Calculated properties

Ge on Te's site in alpha-As2Te3 in C2/m (on the 4i site with 3 As neighbours at a mean 2.80 Å) was studied in r²SCAN+rVV10 (remark: this charge state isn't settled), where its dNN(Ge–As) at q = +2 equals 2.51 Å, its displacement of Ge from the lattice site in charge state +2 equals 1.36 Å, its dNN(Ge–As) at q = -2 equals 2.54 Å and its displacement of Ge from the lattice site in charge state -2 equals 0.25 Å.
Within PBEsol on HSE06 geometries, the C_Si–Cr_i pair in silicon-I (charge 0, spin 2, about Cs symmetry, nucleus: Si with 4 Si at 2.36 Å, 3.3 Å from the atom with the most spin) (remark: the isotropic part lacks core polarization) is found to have an A_iso(²⁹Si) of -7.64 MHz and an anisotropic ²⁹Si hyperfine constant b (A∥ = a + 2b) of 0.33 MHz.